When tetraisopropoxohafnium adsorbed on a full inhibitor layer of aniline (bound by aniline → C6H6N* + ½ H2; 2.7 per nm²), less one molecule per cell, on bare W(110) surface (1.48 nm² periodic slab model) is calculated with r²SCAN+rVV10, the d_min(Hf_molecule–W_surface) is 3.02 Å, the d_min(O_molecule–W_surface) is 2.11 Å, the Hf height of the precursor above the pristine layer's top heavy atom is 0.6 Å and the total Bader charge of the adsorbed molecule is -0.30 e.